Compound & Space group & Functional & Remark & Energy of mixing from PbGe4S2Te3 and PbGe4Se2Te3 in the Cm structure [meV/atom] \\
\hline
Pb2Ge8SeS3Te6 & Cm, no. 8 & HSE & doubtful: it includes the strain energy of another functional's geometry & 0.629 \\